First-principles data

At the ωB97X-D3(BJ) level, the bimolecular gas-phase exchange Ta(CH3O)5 + Zn(C2H5)2 → Ta(C2H5)(CH3O)4 + Zn(C2H5)(CH3O) shows a d(Ta-O) for the reacting bond of reactant 1 of 1.92 Å, a Mayer bond order (MBO) of the reactive Ta–O bond in the first reactant of 1.05, a Hirshfeld charge of Ta in the first reactant of 0.87 e, a length of the reacting Zn–C bond in the second reactant of 1.96 Å, a Mayer's bond order for the reacting zinc-carbon bond in the second-listed reactant of 0.97 and a Zn Hirshfeld charge (reactant 2) of 0.48 e.

According to HSE06, oxygen interstitial (O_i) in a-In-Ga-Zn-O with In:Ga:Zn = 10:1:1 (site where the 0 charge state forms a peroxide anion, each O coordinated to two In, at 2.17 and 2.21 Å for one O and 2.16 and 2.24 Å for the other) (remark: a learned potential made the glass; not checked against measurements, and a related check on crystals missed; a single hole may be bound too weakly; one site in one model; includes a lasting rearrangement of the glass) has a (0/-1) CTL below the CBM of -0.34 eV and a (0/-1) CTL above the VBM of 2.37 eV.

At the r²SCAN+rVV10 level, polar Pca2₁ HfO2 containing Be on 3.12% of cation sites together with compensating O-site vacancies on 1.56% of O sites (Hf31BeO63 SQS (one configuration), (111) film strained biaxially by -2%, collective polarization reversal with role reversal of polar and spacer layers) shows a volume per cation site at the transition state of 32.86 Å3 and a calculated energy band gap (at the transition state) of 4.67 eV.

According to harmonic transition-state theory on RPBE//rev-vdW-DF2, the decomposition of chemisorbed or physisorbed RuO3 to surface-bound RuO2 and O on Al/Ru-terminated RuAl(110) (remark: the barrier may be far too high, as the top wasn't joined to the reactant; no saddle, as the path falls straight to the products) has a log₁₀ of the forward rate constant k_f (s⁻¹) at 200 °C of 5.9, a log₁₀ of the forward rate constant k_f (s⁻¹) at 300 °C of 7.0, a log₁₀ of the forward rate constant k_f (s⁻¹) at 400 °C of 7.7, a log10(k_rev/s⁻¹) at 300 °C, per site at unit coverages of 4.8 and a log10 of the reactive sticking probability at 300 °C of 0.0.

At the r²SCAN+rVV10 level, wurtzite ZnS with Mg on 33.3% of the cation sites (stress-free, one quasi-random Zn32Mg16S48 cell, single domain) shows a clamped-ion piezoelectric constant e33 of -0.60 C m⁻², an e33 (internal-strain contribution) of 0.97 C m⁻² and an elastic constant C33 without internal-strain relaxation of 165 GPa.

At the r2SCAN level, vacancy-mediated W diffusion in orthorhombic dinickel silicide in Pnma (Ni-substitutional, in a pair with V_Ni, axes chosen so that c > a > b, rich limits at Δμ_i = 0 or zero vacancy formation energy, whichever is reached first, without other compounds) (remark: this method missed its lab check; diffusion in real samples may be far faster) shows an E_a for diffusion, equilibrium c_v, Ni-rich of 2.81 eV and an E_a for diffusion, equilibrium c_v, Si-rich of 2.02 eV.

At the PBEsol on HSE06 geometries level, C on O's site next to Ta on Hf's site in monoclinic HfO2 in P21/c (charge -2, spin 1/2, on the O site with 4 Hf at a mean 2.20 Å, about C1 symmetry, nucleus: Hf with 7 O at 2.05 to 2.27 Å, 3.4 Å from the atom with the most spin) shows a local spin population from Voronoi analysis of 0.015 electrons.

According to r²SCAN+rVV10 on rev-vdW-DF2 geometries, an ordered monolayer of C6H6O (R-OH → RO* + H*, R = phenyl, H* on a surface anion) on bare anatase TiO2(101) (2.58 molecules per nm², 1 per cell) (remark: this kind of calculation missed its lab check; such changes were mostly too negative) has a surface-dipole contribution to the work function change on coating (vacuum-level step, no band bending) of -0.91 eV.

At the PBE0-D3(BJ)//ωB97X-D3(BJ) level, the gas-phase conversion of InF2I to InFI2 via protonolysis by HI with release of HF shows an enthalpy change of the reaction at 298 K of -92.2 kJ/mol.

According to r²SCAN+rVV10, one Ca atom on defect-free freestanding single-layer GaS (relaxed adsorption geometry) (remark: this method missed its lab check) has an absolute out-of-plane displacement from the sheet mid-plane of 3.99 Å.

According to r²SCAN ΔSCF, a Ge_{Zr}-Sc_{Zr} pair in baddeleyite (zirconium dioxide) (charge -1, atom: O with 1 Ge at 1.91 Å, 2 Zr at 2.22 to 2.26 Å and 1 Sc at 2.67 Å, 1.9 Å from the defect) (remark: such values missed their lab check) has an O 1s XPS chemical shift vs. the equivalent site in the defect-free crystal of -0.16 eV, an O 1s BE shift referenced to the mean over O sites in the pristine host of 0.06 eV, an initial-state O 1s binding-energy shift with respect to the corresponding site in the pristine crystal of -0.04 eV and a final-state contribution to the O 1s core-level shift relative to the same site in the perfect crystal of -0.12 eV.

At the HSE06 level, Au_{Zn} in zinc blende ZnSe (lowest formation energy configuration for each q) (remark: not checked against measurements) shows a lowest eigenvalue of the elastic dipole tensor in charge state +1, with the Fermi level at the VBM (positive for lattice expansion) of 0.8 eV, a middle eigenvalue of the elastic dipole tensor, charge state +1, E_F at the valence band maximum (positive for lattice expansion) of 1.5 eV and a largest principal value of the elastic dipole tensor in charge state +1 with the Fermi level at the VBM (positive for lattice expansion) of 6.4 eV.